Computed values

## Pd4SnSb3 (Imm2), pair: Sb Sn
a learned potential results
minimum ΔE<sub>swap</sub> for one atom pair (MLIP energies and geometries, no DFT relaxation): 0.03 eV
E(lowest other ordering) − E(crystal) from an ML potential (ML-relaxed cells without DFT relaxation, smallest cells only unless clearly negative in another): 2 meV per atom

## tetragonal Ga<sub>2</sub>GeTe (I-42d), pair: Ge Te
a learned potential results
minimum ΔE<sub>swap</sub> for one atom pair (MLIP energies and geometries, no DFT relaxation): 0.63 eV
E(lowest other ordering) − E(crystal) from an ML potential (ML-relaxed cells without DFT relaxation, smallest cells only unless clearly negative in another): 8 meV per atom

## Y3SnSe2 (C2/c), pair: Se Sn
a learned potential results
minimum ΔE<sub>swap</sub> for one atom pair (MLIP energies and geometries, no DFT relaxation): 0.36 eV
E(lowest other ordering) − E(crystal) from an ML potential (ML-relaxed cells without DFT relaxation, smallest cells only unless clearly negative in another): 6 meV per atom